Calculated properties

At the r2SCAN+SOC level, substitutional sulfur on the nitrogen site in Ti<sub>2</sub>ZnN MAX phase (1-in-8 replacement) (remark: doubtful: it includes the strain energy of another functional's geometry) shows a ΔE<sub>sub</sub> of 2.58 eV.

According to PET-OMat-S (machine-learned potential), substitutional iridium on the cobalt site (next to 12 Co) in Co<sub>7</sub>Al in No. 225 (1-in-28 replacement) has a ΔE<sub>sub</sub> of -0.12 eV.

At the DFT-HSE06 level, substitutional nickel on the iron site in FePt<sub>2</sub>Sn<sub>4</sub> in No. 2 (1-in-4 replacement) shows a ΔE<sub>sub</sub> of -0.37 eV.

At the rev-vdW-DF2 level, Cr substituting for Mo in CaMo2O4 in Imma (1 in 8) (remark: doubtful: it includes the strain energy of another functional's geometry) shows a ΔE<sub>sub</sub> of -1.16 eV.

At the DFT-r2SCAN level, Mn substituting for Cd in chalcopyrite CdSnAs2 in I-42d (1 in 8) shows a ΔE<sub>sub</sub> of -0.13 eV.

According to MS-B86bl, substitutional tungsten on the manganese site (next to 7 Al and 5 Mn) in rhombohedral Mn<sub>5</sub>Al<sub>8</sub> (1-in-10 replacement) (remark: doubtful: it includes the strain energy of another functional's geometry) has a ΔE<sub>sub</sub> of 0.39 eV.

At the DFT-r2SCAN level, Ge substituting for As in Ag2ZnAsS4 in I-4 (1 in 4) (remark: doubtful: the cells may differ in a second way, such as a distortion that only some of them made, so their differences needn't come from the stated change) shows a ΔE<sub>sub</sub> of -1.90 eV.

According to OFR2, substitutional silicon on the arsenic site in Al<sub>4</sub>N<sub>2</sub>PAs in No. 156 (1-in-4 replacement) (remark: doubtful: it includes the strain energy of another functional's geometry) has a ΔE<sub>sub</sub> of 1.28 eV.

According to PET-MAD-S 1.6 (machine-learned potential), substitutional cadmium on the magnesium site in MgRhZn in No. 107 (1-in-9 replacement) has a ΔE<sub>sub</sub> of 0.54 eV.

According to PET-OMAD-S (machine-learned potential), Zn substituting for Cu in CaLaCuSe2Te in Cmcm (1 in 6) has a ΔE<sub>sub</sub> of 0.10 eV.

At the DFT-r2SCAN level, substitutional phosphorus on the sulfur site (next to 4 Sc) in Sc<sub>5</sub>AgS<sub>8</sub> in No. 119 (1-in-16 replacement) shows a ΔE<sub>sub</sub> of 3.26 eV.

According to LAK, substitutional chlorine on the tin site in antiperovskite Ca<sub>3</sub>SnO in No. 221 (1-in-7 replacement) (remark: doubtful: it includes the strain energy of another functional's geometry) has a ΔE<sub>sub</sub> of 1.25 eV.